Simulation summary

With GGA-PBEsol, we obtain for L12 FePd3 (Pm-3m) a cell length a of 3.825 Å, a density of 11.13 g/cm3, an average distance from each atom to its closest neighbor of 2.705 Å, a shortest Fe–neighbor distance in the first coordination shell of 2.705 Å and a longest Fe–neighbour distance in the first coordination sphere of 2.705 Å. Experiment gives FePd3 (Pm-3m) a = 3.851 Å (cP4, L1_2 type).

With GGA-PBEsol, we obtain for L10 NiFe (P4/mmm symmetry prior to optimization) (remark: doubtful: it includes the strain energy of another functional's geometry) a total-energy difference E − E_P4mm of -25.23 meV per atom.

With revPBE, we obtain for Hf2ZrVSe8 (P-3m1) (+2% biaxial strain in the (0001) plane) a total magnetic moment per atom of 0.09 Bohr magnetons per atom.

With PBE+D3(BJ), we obtain for kochkarite (PbBi$_{4}$Te$_{7}$) (+2.4% [11$\bar{2}$0] uniaxial strain) a theoretical E$_{gap}$ of 0.27 eV. When unstrained PbBi4Te7 (P-3m1) is measured, the band gap is 0.2 eV.